When RhPS (pyrite type) is measured, the density is 6.14 g/cm³ (298 K, X-ray density). According to GGA-PBE, RhPS [#29] has a density of 6.00 g/cm3, a ΔE vs. competing phases of -186 meV per atom and a cohesive energy of 4.84 eV/atom.
According to r2SCAN meta-GGA, Ca2H(BH4)3 [C2] has a density of 1.21 g/cm3, a ΔE vs. competing phases of 40 meV per atom and a cohesive energy of 3.34 eV/atom.
According to r2SCAN meta-GGA, Mg₂TiF₆ [#136] has a density of 3.34 g/cm3, a ΔE vs. competing phases of 53 meV per atom and a cohesive energy of 5.08 eV/atom.
At the r2SCAN meta-GGA level, Sr₃Fe₃O₈ [#65] shows a density of 5.45 g/cm3, a ΔE vs. competing phases of 24 meV per atom, a cohesive energy of 5.34 eV/atom and a density of states at the Fermi energy of 0.11 per eV per atom.
According to r2SCAN meta-GGA, AgCrSe2 [R3m] has a density of 6.46 g/cm3, a ΔE vs. competing phases of 31 meV per atom and a cohesive energy of 3.40 eV/atom.
According to r2SCAN meta-GGA, Nb5Fe9Be2Ga2 [P-6m2] has a density of 7.94 g/cm3, a ΔE vs. competing phases of 49 meV per atom, a cohesive energy of 4.98 eV/atom and a density of states at the Fermi energy of 0.71 per eV per atom.
At the r2SCAN meta-GGA level, PrBS3 [P-1] shows a density of 3.49 g/cm3 and a ΔE vs. competing phases of 76 meV per atom.
According to r2SCAN meta-GGA, LaCoIr₃B₄ [#3] has a density of 12.09 g/cm3, a ΔE vs. competing phases of 43 meV per atom, a cohesive energy of 6.66 eV/atom and a density of states at the Fermi energy of 0.27 per eV per atom.
According to HSEsol, ZrCu₂P₂ [#164] has a density of 6.16 g/cm3 and a ΔE vs. competing phases of -61 meV per atom.
According to GGA-PBE, TaMoOs₄Ga₂ [#123] has a density of 16.34 g/cm3, a ΔE vs. competing phases of 130 meV per atom, a cohesive energy of 6.74 eV/atom and a density of states at the Fermi energy of 0.26 per eV per atom.
As measured, K2Sn2O3 (rhombohedral, R-3m) has a density of 3.98 g/cm³. At the r2SCAN meta-GGA level, K₂Sn₂O₃ [#199] shows a density of 4.13 g/cm3, a ΔE vs. competing phases of -56 meV per atom and a cohesive energy of 3.98 eV/atom.
Experimentally, SrSO4 (phase not stated) has a density of 3.96 g/cm³ (orthorhombic). According to r2SCAN meta-GGA, SrSO₄ (strontium sulfate) [#14] has a density of 3.82 g/cm3 and a cohesive energy of 5.11 eV/atom.
According to GGA-PBE, NbO(PO₄) (niobyl phosphate) [#129] has a density of 3.82 g/cm3, a ΔE vs. competing phases of 25 meV per atom and a cohesive energy of 6.19 eV/atom.
According to r²SCAN+rVV10, RaAg₂SnTe₄ [#40] has a density of 6.28 g/cm3, a ΔE vs. competing phases of 12 meV per atom and a cohesive energy of 3.32 eV/atom.
At the r2SCAN meta-GGA level, Cs₂Pu₂O₇ [#139] shows a density of 6.83 g/cm3, a ΔE vs. competing phases of 161 meV per atom, a cohesive energy of 4.95 eV/atom and a density of states at the Fermi energy of 0.34 per eV per atom.
At the GGA-PBEsol level, Mn₂MoGa [#225] shows a density of 9.26 g/cm3 and a density of states at the Fermi energy of 0.85 per eV per atom.
At the r²SCAN+U+rVV10 level, V₃TeI₇ [#8] shows a density of 5.31 g/cm3 and a ΔE vs. competing phases of 126 meV per atom.
According to r²SCAN+U, KCr₂F₇ [#74] has a density of 3.24 g/cm3 and a ΔE vs. competing phases of 23 meV per atom.
According to r2SCAN meta-GGA, TlAuS2 [C2/m] has a density of 6.98 g/cm3, a ΔE vs. competing phases of 53 meV per atom and a cohesive energy of 3.04 eV/atom.
At the r2SCAN meta-GGA level, NdPd₂Pt [#123] shows a density of 12.65 g/cm3, a ΔE vs. competing phases of 15 meV per atom and a density of states at the Fermi energy of 0.41 per eV per atom.
According to r2SCAN meta-GGA, V₄MnRu₄Sn [#166] has a density of 9.29 g/cm3, a cohesive energy of 5.29 eV/atom and a density of states at the Fermi energy of 1.09 per eV per atom.
Experiment gives MoO2 (P21/c) a density of 6.534 g/cm³. According to r²SCAN+U, MoO₂ (molybdenum dioxide) [#60] has a density of 6.14 g/cm3, a ΔE vs. competing phases of 49 meV per atom and a density of states at the Fermi energy of 0.04 per eV per atom.
According to r2SCAN meta-GGA, Sr₅Fe₆O₁₈ [#187] has a density of 5.15 g/cm3, a ΔE vs. competing phases of 48 meV per atom and a cohesive energy of 5.12 eV/atom.
According to r2SCAN meta-GGA, La₂SnS₅ [#55] has a density of 5.07 g/cm3, a ΔE vs. competing phases of -13 meV per atom and a cohesive energy of 5.01 eV/atom.
In experiments on Li2HfO3 (Cc), the density is 6.54 g/cm³ (directly measured, not X-ray density). According to r2SCAN meta-GGA, Li₂HfO₃ (lithium hafnate) [#71] has a density of 6.77 g/cm3, a ΔE vs. competing phases of 10 meV per atom and a cohesive energy of 6.00 eV/atom.
In experiments on CaSiF6 (phase not stated), the density is 2.66 g/cm³ (291 K). According to r2SCAN meta-GGA, CaSiF6 [R-3] has a density of 2.80 g/cm3, a ΔE vs. competing phases of -65 meV per atom and a cohesive energy of 5.27 eV/atom.
At the r2SCAN meta-GGA level, YHfO₂N [#33] shows a density of 8.11 g/cm3 and a cohesive energy of 7.31 eV/atom.
As measured, Nb3P (P42/n) has a density of 7.875 g/cm³ (X-ray). According to r2SCAN meta-GGA, Nb₃P [#82] has a density of 7.80 g/cm3, a ΔE vs. competing phases of 28 meV per atom, a cohesive energy of 6.37 eV/atom and a density of states at the Fermi energy of 0.65 per eV per atom.
At the r2SCAN meta-GGA level, LiMnAlSb2 [P-4m2] shows a density of 4.24 g/cm3 and a cohesive energy of 3.04 eV/atom.
According to r2SCAN meta-GGA, LiAuIn₂ [#63] has a density of 8.33 g/cm3, a cohesive energy of 2.84 eV/atom and a density of states at the Fermi energy of 0.282 per eV per atom.
According to r²SCAN+rVV10, K₅AuAs₂ [#194] has a density of 3.36 g/cm3, a ΔE vs. competing phases of -15 meV per atom and a cohesive energy of 2.37 eV/atom.
According to r2SCAN meta-GGA, AgCrS₂ (silver chromium disulfide) [#227] has a density of 5.38 g/cm3, a ΔE vs. competing phases of 87 meV per atom and a cohesive energy of 3.72 eV/atom.